Within r²SCAN, eta′-Cu6Sn5 is found to have a ratio of the density of states at the Fermi level to its mean on the fuller side of 0.883 and a mean density of states on the fuller side of 0.35 per eV per atom.